Q: What does r2SCAN meta-GGA give for TiSnF6 (space group P1)?
A: The electronic permittivity is 2.96, the lowest optical vibration at Γ is 36 cm⁻¹, the highest vibration at Γ, with the longitudinal shift is 725 cm⁻¹ and the mean frequency of the polar vibrations is 69 cm⁻¹.